First-principles data

transition-state theory on HSE06-D3(BJ)//r²SCAN+rVV10 with a CCSD(T) cluster correction predicts that the reaction O-SiHMe2* + NH3 → O-SiMe2(NH2)* + H2 (co-reactant's ligand exchange; following O-H* + SiH2Me2 → O-SiHMe2* + H2; the grafted Si is bonded to one O of the surface) on α-cristobalite SiO2(101) surface with 4.9 single silanol groups/nm² (periodic cell with a 1.63 nm² cross section) (remark: r2SCAN+rVV10 missed its lab check on barriers) has a log10 of the rate of crossing the barrier in s⁻¹ (from the gas at 1 Torr, per free site, 100 °C) of -12.2, a log10 of the rate of crossing the barrier in s⁻¹ (from the gas at 1 Torr, per free site, 200 °C) of -9.6, a log10 of the rate of crossing the barrier in s⁻¹ (from the gas at 1 Torr, per free site, 300 °C) of -7.8, a log10 of the rate of crossing the barrier in s⁻¹ (from the gas at 1 Torr, per free site, 400 °C) of -6.6, a log10 of the rate constant of crossing the barrier in s⁻¹ (from the adsorbed state, 100 °C) of -10.0 and a log10 of the rate constant of crossing the barrier in s⁻¹ (from the adsorbed state, 200 °C) of -5.7.